Calculated properties

DD-PBE0 on HSE06 geometries gives a Cu dopant on a Zr site in monoclinic zirconium(IV) oxide (space group P21/c) (charge 0, spin 1/2, about C1 symmetry, nucleus: Zr with 7 O at 2.04 to 2.27 Å, 4.74 Å from the atom with the most spin) (remark: not checked against measurements) a ⁹¹Zr quadrupole coupling constant CQ of -38.8 MHz.